According to GGA-PBEsol, a neutral Ni vacancy (4-fold site) in Zr2PtNi3Si4 [P-4m2] (40-atom cell) has a DOS within ~0.4 eV of EF of 0.409 states/eV per atom. At the mBEEF level, monoclinic Nb2TaV2Al [C2/m] shows a DOS within ~0.4 eV of EF of 0.957 states/eV per atom and a mixing enthalpy with respect to R-3m Nb2V3Al and R-3m Nb2Ta3Al of -5.794 meV atom⁻¹.